HSE06 on r²SCAN geometries gives an O atom (bonded to 2 In, 1 Ga and 1 Zn; 2.87 Å from the defect) at an O vacancy (charge +2; the missing O was bonded to 1 In, 1 Ga and 1 Zn; nearest metals Ga at 2.1 Å, In at 2.5 Å, Zn at 2.5 Å, In at 3.3 Å and Ga at 3.4 Å) in amorphous InGaZnO4 of low density (4.75 g/cm³) (remark: such values missed their lab check; a learned potential made the glass) an oxygen-17 quadrupolar coupling C_Q of 3.67 MHz.